Computed values

* Ba2Au4Sn3Sb (space group C222), Cs substituting for Ba, 1 in 6: DFT (PBEsol) lattice constant a 6.865 Å, lattice constant b 6.848 Å, lattice constant c 11.03 Å, mean distance from the doped site to its 16 nearest neighbours 3.711 Å, change in volume per atom 0.842 %